First-principles data

Q: What does HSE06+SOC give for electrons in LiBaZr2F11 in I4/m (remark: The electrons are so heavy that they may hop rather than move in bands, which the calculation assumes)?
A: The Seebeck coefficient at 300 K and a carrier concentration of 1e+18 cm⁻³ is -804 μV K⁻¹, the Seebeck coefficient at 300 K and a carrier concentration of 1e+19 cm⁻³ is -606 μV K⁻¹, the Seebeck coefficient at 300 K and a carrier concentration of 1e+20 cm⁻³ is -407 μV K⁻¹ and the Seebeck coefficient at 300 K and a carrier concentration of 1e+21 cm⁻³ is -201 μV K⁻¹.

Q: What does HSE06+SOC give for valence-band holes in Sr(OH)2·H2O in Pmc2_1?
A: The Seebeck coefficient at 300 K and a carrier concentration of 1e+18 cm⁻³ is 686 μV K⁻¹, the Seebeck coefficient at 300 K and a carrier concentration of 1e+19 cm⁻³ is 488 μV K⁻¹, the Seebeck coefficient at 300 K and a carrier concentration of 1e+20 cm⁻³ is 292 μV K⁻¹ and the Seebeck coefficient at 300 K and a carrier concentration of 1e+21 cm⁻³ is 120 μV K⁻¹.